We ran r2SCAN+rVV10 on an unsupported (101) nanosheet comprising 5 cationic layers of t-Hf₀.₅Zr₀.₅O₂ (P42/nmc) (orientation given in the axes of a 3.6 × 3.6 × 5.2 Å cell, Hf planes alternating with Zr planes, 6 H₂O per surface, in-plane cell area 45 Å²) (remark: not checked against measurements; some molecules are loosely bound and turn easily; sensitive to the arrangement of H; the k-mesh can miss a band edge) and found that its electron affinity from the bulk band edge for the surface with the higher vacuum level is 0.94 eV and its depth of the bulk conduction band minimum below vacuum on the lower-vacuum-level side is 0.88 eV. When a substrate-free ZrO₂ film 6 cation layers thick, cut parallel to the (011) plane of the monoclinic P21/c crystal (uncovered surfaces) is calculated with r2SCAN+rVV10 (remark: not checked against measurements; the k-mesh can miss a band edge), the bulk-referenced electron affinity (average of the two surfaces) is 2.13 eV. We ran r2SCAN+rVV10 on an unsupported (110) nanosheet comprising 6 cationic layers of t-HfO₂ (P42/nmc) (indexed with a = 3.6 Å, b = 3.6 Å, c = 5.2 Å, coverage of 1 H₂O per 26 Å² on each surface) (remark: not checked against measurements; it may have no barrier to the lower form; sensitive to the arrangement of H; only metastable; the k-mesh can miss a band edge) and found that its electron affinity from the bulk band edge for the surface with the higher vacuum level is 2.16 eV and its depth of the bulk conduction band minimum below vacuum on the lower-vacuum-level side is 2.14 eV.